DFT results

- cubic ZnSe, calcium substitutional on zinc (Ca_Zn): DD-RSH-CAM only thermodynamically stable charge state 0.00 e
- Ga3AlP4 [P-43m], B on Ga's site, an ordered alloy: HSE only thermodynamically stable charge state 0.00 e
- tetragonal TiPbO3, strontium substitutional on lead (Sr_Pb): HSE only thermodynamically stable charge state 0.00 e